Q: What does r²SCAN+rVV10 + transition-state theory with a kT/h prefactor give for V_O near the SiO2/Si0.75Ge0.25(001) interface, Si0.75Ge0.25 strained to Si (2.0 Å into the amorphous SiO2 from interface 1, total charge 0, reaction: Si-Si + HCl → Si-Cl + H-Si) (remark: one path at one site in one model; may include a change elsewhere in the stack; not checked against measurements)?
A: The log10 of the zero-point-energy-corrected forward reaction frequency in Hz (s⁻¹) at 125 °C is 2.2, the log10 of the zero-point-energy-corrected forward reaction frequency in Hz (s⁻¹) at 400 °C is 6.8, the log10 kr (s⁻¹, ZPE-corrected, T = 125 °C) is -13.8 and the log10 kr (s⁻¹, ZPE-corrected, T = 400 °C) is -2.7.

Q: What does r²SCAN + transition-state theory with a kT/h prefactor give for a regular Al-O bond near the interface of Al2O3 on In0.5Ga0.5As(110) (1.8 Å into the amorphous Al2O3 from interface 1, the upper (110) face of In0.5Ga0.5As against Al2O3, total charge 0, reaction: Al-O + H2 → Al-H + H-O) (remark: one path at one site in one model; may include a change elsewhere in the stack; not checked against measurements)?
A: The log10 of the zero-point-energy-corrected forward reaction frequency in Hz (s⁻¹) at 125 °C is 2.3 and the log10 of the zero-point-energy-corrected forward reaction frequency in Hz (s⁻¹) at 400 °C is 6.9.

Task: estimate the r²SCAN + transition-state theory with a kT/h prefactor result for an O vacancy near the interface of SiO2 on both polar faces of 4H-SiC (3.5 Å into the amorphous SiO2 from interface 1, the Si face, (0001), of 4H-SiC against SiO2, total charge 0, reaction: Si-Si + HF → Si-F + H-Si) (remark: one path at one site in one model; only one step of a longer route, starting from an intermediate; not checked against measurements).
Answer: log10 of the zero-point-energy-corrected forward reaction frequency in Hz (s⁻¹) at 125 °C 5.6, log10 of the zero-point-energy-corrected forward reaction frequency in Hz (s⁻¹) at 400 °C 8.8, log10 kr (s⁻¹, ZPE-corrected, T = 125 °C) -27.1 and log10 kr (s⁻¹, ZPE-corrected, T = 400 °C) -10.5

Q: What does HISS + transition-state theory with a kT/h prefactor give for a dangling bond on an N atom bonded to three Ga, near Si3N4/polar-Al0.25Ga0.75N interfaces (0.9 Å into the Al0.25Ga0.75N from interface 2, the N face, (000-1), of Al0.25Ga0.75N against Si3N4, total charge 0, reaction: N-H → bare N + H on a nearby anion) (remark: one path at one site in one model; not checked against measurements)?
A: The log10 of the zero-point-energy-corrected forward reaction frequency in Hz (s⁻¹) at 125 °C is 7.4, the log10 of the zero-point-energy-corrected forward reaction frequency in Hz (s⁻¹) at 400 °C is 9.9, the log10 kr (s⁻¹, ZPE-corrected, T = 125 °C) is 8.8 and the log10 kr (s⁻¹, ZPE-corrected, T = 400 °C) is 10.7.